Computed values

tetragonal HfTa2Fe (P4/mmm)
functional: DFT-PBE
remark: doubtful: it includes the strain energy of another functional's geometry
E_f: 0.02 eV atom⁻¹